DFT results

With HSE06 ΔSCF on r2SCAN geometries, we obtain for a Zn atom (with a share of the trapped electrons; neighbours O at 1.95, 2.01 and 2.05 Å; nearest metal In at 2.64 Å; 5.38 Å from the defect) at interstitial H (charge -1; as a hydroxyl; nearest metals Ga at 2.5 Å, In at 2.8 Å, Zn at 3.1 Å, Ga at 3.2 Å and Zn at 5.4 Å) in low-density a-InGaZnO4 model with ρ = 5.24 g·cm⁻³ (remark: not checked against measurements; a learned potential made the glass; it may ionize in a larger cell; metals trap two of the electrons, and in HSE06 such forms are almost never as stable as charge +1; includes a lasting rearrangement of the glass; without the cell's charged background, about 0.2 eV higher per unit of positive charge) a core-level Zn 2p binding-energy shift (relative to its element's mean in the defect-free film) of -0.25 eV.